Simulation summary

bilayer of PtSSe (S-Pt-Se from the bottom) on H-MoTe2 in AbA AcB stacking, site order bottom to top, uppercase = anion, coherently strained layers by HSE06-D3(BJ) on r²SCAN+rVV10 geometries (remark: not checked against measurements; sensitive to the layer spacing, which this method didn't relax) => energy relative to AbA BaC stacking 167.87 meV per unit cell
vdW heterojunction of 1L HfS2 on 1L H-MoTe2 with antiparallel AbA-AcB stacking order, site order bottom to top, uppercase = anion, coherently strained layers by rev-vdW-DF2 (remark: not checked against measurements; rough, as the gap is nearly or fully closed; sensitive to the choice of valence shells) => energy relative to AbA BaC stacking 67.13 meV per unit cell, interlayer spacing between the facing atomic planes 3.766 Å
an antiparallel bilayer of PtS2 on H-MoTe2 in AbA AcB stacking, sites lettered from the bottom, anions in capitals, strained to a common lattice by rev-vdW-DF2 (remark: not checked against measurements; sensitive to the choice of valence shells) => energy relative to AbA BaC stacking 94.06 meV per unit cell, interlayer spacing between the facing atomic planes 3.844 Å
antiparallel bilayer of MgCl2 on H-MoTe2 with its upper layer shifted 1/6 of the cell's long diagonal from AbA AcB stacking, sites lettered from the bottom, anions in capitals, strained to a common lattice, AbA BaC is at 1/3 by r²SCAN+rVV10 (remark: not checked against measurements) => energy relative to AbA BaC stacking 31.64 meV per unit cell, interlayer spacing between the facing atomic planes 3.771 Å, electrostatic potential step (vacuum above minus below) 110.2 mV